Calculated properties

When F-43m GaP(100) on P21/c Bi2O3(10-1) is calculated with r2SCAN+rVV10 with HSE06 band edges, the valence band offset E_v(GaP) − E_v(Bi2O3) is 1.14 eV and the conduction band offset E_c(GaP) − E_c(Bi2O3) is 0.295 eV.
When YPtSb(110) on a KCl(100) substrate is calculated with r2SCAN+rVV10 with HSE06 band edges, the valence band offset E_v(YPtSb) − E_v(KCl) is 4.99 eV and the conduction band offset E_c(YPtSb) − E_c(KCl) is -0.961 eV.
When BAsO4(100) on a BaSe(100) substrate is calculated with r2SCAN+rVV10 with HSE06 band edges, the valence band offset E_v(BAsO4) − E_v(BaSe) is -4.81 eV and the conduction band offset E_c(BAsO4) − E_c(BaSe) is -0.729 eV.
We ran r2SCAN+rVV10 with HSE06 band edges on P63/mmc InSe(0001) on P-3m1 CaZn2P2(0001) and found that its valence band offset E_v(InSe) − E_v(CaZn2P2) is -1.41 eV and its conduction band offset E_c(InSe) − E_c(CaZn2P2) is -1.78 eV.
When C2/m Al2O3(100) on Amm2 BaTiO3(010), fit 3 is calculated with r2SCAN+rVV10 with HSE06 band edges, the valence band offset E_v(Al2O3) − E_v(BaTiO3) is 0.544 eV and the conduction band offset E_c(Al2O3) − E_c(BaTiO3) is 3.67 eV.
When KPrO2(10-14) on a SrNb2O6(010) substrate is calculated with r2SCAN+rVV10 with HSE06 band edges (remark: 4f levels left out), the valence band offset E_v(KPrO2) − E_v(SrNb2O6) is 0.472 eV and the conduction band offset E_c(KPrO2) − E_c(SrNb2O6) is 0.986 eV.
When Na3Sb(0001) on a trigonal La2O3(0001) substrate is calculated with r2SCAN+rVV10 with HSE06 band edges, the valence band offset E_v(Na3Sb) − E_v(La2O3) is 3.00 eV and the conduction band offset E_c(Na3Sb) − E_c(La2O3) is -1.39 eV.
We ran r2SCAN+rVV10 with HSE06 band edges on Rb2S(110) on a CoAl2O4(110) substrate, fit 2 and found that its valence band offset E_v(Rb2S) − E_v(CoAl2O4) is 0.668 eV and its conduction band offset E_c(Rb2S) − E_c(CoAl2O4) is -1.46 eV.